1. C10H4N2S2 (space group P-1), +0.5% equibiaxial strain in (010): HSE06+D3 d_max from N to its first coordination shell 1.158 angstrom
2. C6H2Br2N2O (space group P212121), at 1 GPa: r²SCAN+D3(BJ) d_max from N to its first coordination shell 1.365 angstrom, (V − V_0)/V_0 -6.951 %
3. C2N2S2Se (space group Pnma): r²SCAN+D3(BJ) d_max from N to its first coordination shell 1.163 angstrom
4. C5H5FBrN (space group P21/m), at 6 GPa: HSE06+D3 d_max from N to its first coordination shell 1.056 angstrom, (V − V_0)/V_0 -24.70 %
5. C14H8N2Se3 (space group Pca21): HSE06+D3 d_max from N to its first coordination shell 1.323 angstrom
6. thiourea (CH4N2S) phase VI (space group Pnma), at 6 GPa: r²SCAN+D3(BJ) d_max from N to its first coordination shell 1.021 angstrom, (V − V_0)/V_0 -19.66 %
7. C6N6O3 (space group P21), at 2 GPa: r²SCAN+D3(BJ) d_max from N to its first coordination shell 1.381 angstrom, (V − V_0)/V_0 -11.02 %